orthorhombic barium monosilicide (BaSi) (Imma) by PBEsol → theoretical density 4.971 g/cm^3, mean NN distance 2.895 Å, unit-cell edge length a 3.915 Å, lattice parameter b 5.171 Å, c-axis length 10.92 Å, mean Si-site bond distance (CN = 2) 2.431 Å; vs lab value: BaSi (Cmcm): density = 4.433 g/cm³ (X-ray)
orthorhombic AgLiO (Cmmm) by r2SCAN+D3(BJ)-ATM (remark: doubtful: the cell and its end members may not have kept one structure) → mixing energy relative to Li₂O and Ag₂O in the P42/mnm structure -28.09 meV atom⁻¹